| Formula | Space group | System | measured | Method | Remark | Result |
|---|---|---|---|---|---|---|
| Al3GaP4 | Cm | - | - | DFT (PBEsol) | - | computed bandgap energy 1.55 eV |
| orthorhombic PdNiSi2 | Pmc21 | -1.6% uniaxial strain parallel to [100] | - | PET-MAD-S 1.6 (machine-learned potential) | - | strain energy per atom 0.850 meV per atom; tension-positive uniaxial stress -1.257 GPa |
| tetragonal CoNiSi4 | P4/mmm | - | - | GFN1-xTB (tight binding) | without LO-TO splitting | highest optical phonon frequency at Γ 353 cm-1 |
| orthorhombic ditantalum pentoxide | Pmm2 | +1.5% uniaxial strain parallel to [010] | unstrained Ta2O5 (α, orthorhombic (low)): density 8.3 g/cm³ | DFT (PBEsol) | - | a-axis length 3.836 Å; cell length b 7.419 Å; c-axis length 6.150 Å; ρ 8.385 g cm⁻³; mean nearest-neighbour distance 1.936 Å; shortest O–neighbor distance in the first coordination shell 1.919 Å |